Pt/Au(111) (single adatom, 1.5% biaxial tensile strain) / PBEsol (remark: not checked against measurements) / hopping diffusion barrier in the easiest direction: 0.201 eV